Simulation summary

Task: estimate the PBEsol result for Fe3RuCo2Ni2 (Fmm2).
Answer: average bond length from Fe to its 12 closest atoms 2.490 Å

Q: What does PBEsol give for Ni2MnFe (C2) (remark: doubtful)?
A: The average bond length from Fe to its 12 closest atoms is 2.473 Å and the average bond length from Mn to its 12 closest atoms is 2.475 Å.

Task: estimate the r²SCAN result for Fe2Au4Pd3 (C2/m).
Answer: average bond length from Fe to its 12 closest atoms 2.800 Å

Task: estimate the r²SCAN result for Fe2Pd2Ni5 (C2/m).
Answer: average bond length from Fe to its 12 closest atoms 2.561 Å